[PBE] HfZrNbN3 (Imm2, no. 44), (100) biaxial strain, ε_∥ = +2.25%, ε_⊥ = 0: mean distance to the nearest neighbour = 2.267 Å, shortest distance from Zr to its first shell of neighbours = 2.292 Å, longest distance from Zr to its first shell of neighbours = 2.345 Å
[PET-OMat-S+D3(BJ) (machine-learned potential)] ordered ZnS0.25Se0.25Te0.5 (Pm, no. 6) (remark: without LO-TO splitting): highest zone-center phonon = 293 cm-1
[PET-MAD-S 1.6 (machine-learned potential)] ordered In0.75Ga0.25Te (Cmmm, no. 65): formation energy = -0.36 eV/atom
[PET-OMat-S (machine-learned potential)] WMoO5 (Amm2, no. 38) (remark: without LO-TO splitting): highest zone-center phonon = 828 cm-1
[GFN1-xTB (tight binding)] ordered Ga0.5Al0.5P (R3m, no. 160) (remark: without LO-TO splitting): highest zone-center phonon = 371 cm-1
[r2SCAN] Nb8Ni2SiSb (P422, no. 89): computed band gap = 0.00 eV
[LDA] TaWNbAsP2 (Cm, no. 8): computed band gap = 0.00 eV
[r2SCAN] Au5CuSn6 (P-3m1, no. 164), (0001) biaxial strain, ε_∥ = +1.6%, ε_⊥ = 0: mean distance to the nearest neighbour = 2.783 Å, shortest distance from Au to its first shell of neighbours = 2.583 Å, longest distance from Au to its first shell of neighbours = 2.912 Å
[LDA] BN (P-6m2, no. 187), +2.25% shear deformation between [1-100] and [0001] (remark: doubtful: differences from other cells or methods may come from unequal k-meshes, smearings or other settings): lowest optical phonon at the zone centre (negative if imaginary) = 51.69 cm⁻¹
[SevenNet-0 (machine-learned potential)] LiRuN (P6_3mc, no. 186), under biaxial strain of +0.8% in the (0001) plane: volume = 12.7 Å³/atom
[r2SCAN] HfCo2PdSi4 (Pm, no. 6), under biaxial strain of -0.75% in the (010) plane: computed band gap = 0.00 eV
[rigid-ion Morse (force field)] CoNiO2 (P2/m), -2% biaxial strain in the (010) plane: volume = 9.1 Å³/atom
[HSEsol] CuAu-ordered CuInSe2, external pressure of 2 GPa: computed band gap = 0.67 eV [expt.: CuInSe2 (phase not stated) at ambient pressure: band gap = 1.01 eV (77 K, electroreflectance)]
[PBEsol] ordered In0.5Al0.5Sb (P-4m2, no. 115), (110) biaxial strain, ε_∥ = +2%, ε_⊥ = 0: computed smallest direct gap = 0.169 eV
[MACE-MPA-0 (machine-learned potential)] Hf2ZrMoN4 (Pmm2, no. 25): lowest optical phonon at the zone centre (negative if imaginary) = -64.36 cm⁻¹
[PBE] ordered TiGa0.5Al0.5 (P4/mmm, no. 123), +3% strain applied along the [110] axis: volume = 16.2 Å³/atom